First-principles data

PBEsol on HSE06 geometries run on diamond cubic Si, scandium interstitial, charge +2, spin 1/2, about C3v symmetry, nucleus: Si with 4 Si at 2.36 Å, 4.53 Å from the atom with the most spin, mean of 3 alike (remark: the isotropic part lacks core polarization) finished: isotropic HFCC of ²⁹Si = -24.7 MHz, anisotropic ²⁹Si hyperfine constant b (A∥ = a + 2b) = -0.34 MHz